{"formula": "epsilon-Ag3Sn", "sg": "Pmmn", "xc": "HSE06", "computed band-gap energy [eV]": 0.0, "lab value": "band gap 0 eV (a metal, no gap)"}
{"formula": "Hf2Fe2Ir2AlGa", "sg": "P-4m2", "case": "2:2 superlattice", "xc": "HSE06", "computed band-gap energy [eV]": 1.3}
{"formula": "TiCoB3", "sg": "Cmcm", "xc": "HSE06", "computed band-gap energy [eV]": 0.0}
{"formula": "AlAs", "sg": "P4_2/mnm", "xc": "r²SCAN+D4", "computed band-gap energy [eV]": 1.8, "lab value": "AlAs (F-43m): band gap 2.16 eV (298 K)"}
{"formula": "Hf2Ga", "sg": "I4/mcm", "xc": "MS-B86bl", "computed band-gap energy [eV]": 0.0, "lab value": "band gap 0 eV (C16 (Al2Cu type), a metal, no gap)"}
{"formula": "YPt2B2C", "sg": "I4/mmm", "xc": "HSE06", "computed band-gap energy [eV]": 0.0, "lab value": "band gap 0 eV (LuNi2B2C type, a metal, no gap)"}
{"formula": "CdAt2", "sg": "I-42d", "xc": "HSE06", "computed band-gap energy [eV]": 2.5}
{"formula": "In3P2As", "sg": "I-4m2", "xc": "MS2", "computed band-gap energy [eV]": 0.6}